Calculated properties

Crystal, Method, Remark, Result
crystalline NbTc on amorphous Al2O3 with 4.5 O/nm² between them, r2SCAN with HSE06 band edges, a learned potential made the glass; doubtful, Φ_Bp 4.087 eV
terbium–SiGe (110) interface, DFT-r2SCAN, -, specific interface energy γ_i -2.44 J/m^2
InP/In0.625Al0.375As0.8125Sb0.1875 on InP(001), HSE06 + spin-orbit coupling, -, E_c(In0.625Al0.375As0.8125Sb0.1875) - E_c(InP) 0.077 eV; E_v(InP) - E_v(In0.625Al0.375As0.8125Sb0.1875) -0.568 eV; calculated energy gap of InP 1.384 eV; calculated energy gap of In0.625Al0.375As0.8125Sb0.1875 0.893 eV
Pt(111) on C(110) (diamond structure), r2SCAN+rVV10, -, film–substrate separation 1.86 angstrom
Cmcm CrB(010) on P63mc InN(10-10), r2SCAN+rVV10 with HSE06 band edges, this method failed a lab check: a barrier's change between two metals on one substrate, Φ_Bn -0.77 eV; Φ_Bp 1.45 eV
chalcopyrite magnesium germanium phosphide (110) deposited on fluorite calcium fluoride (111), r2SCAN+rVV10 with HSE06 band edges, -, E_v(MgGeP2) - E_v(CaF2) 4.72 eV; E_c(MgGeP2) - E_c(CaF2) -2.68 eV
hexagonal AuSn (10-10) on top of tetragonal zinc germanium arsenide (101), r2SCAN+rVV10, -, minimum interfacial distance 2.51 angstrom; interface dipole barrier -0.21 eV
bcc tungsten (100) on top of monoclinic Zn3Mo2O9 (10-2), r2SCAN+rVV10, -, minimum interfacial distance 1.91 angstrom; interface dipole barrier -0.20 eV